Computed values

[r2SCAN meta-GGA] diamond cubic Si [Fd-3m], In on Si's site next to S on Si's site, net spin 0 μB at charge +1 and 1 μB at charge 0 (remark: such energies were too low in their lab check): Eem for electron capture at q = +1 (vertical, if radiative) = 0.12 eV, vertical absorption energy for exciting an electron from the defect at charge 0 to the conduction band = 0.20 eV, photon energy of vertical emission on hole capture at charge 0, if radiative = 0.58 eV, vertical optical ionization energy, hole to the valence band, initial charge state +1 = 0.66 eV
[rev-vdW-DF2] CH3CH2OH(ads) → CH3CH2O(ads) + H(ads) on Ru(0001) at a PF3 precoverage of 2.9 nm⁻², 1.02 nm² cell (remark: this method missed its lab check on clean surfaces' barriers): transition-state energy relative to the adsorbed reactant = 0.81 eV, ETS − E(separately adsorbed products) = 1.42 eV, transition-state energy relative to that on the clean surface, both referenced to the gas phase = -0.08 eV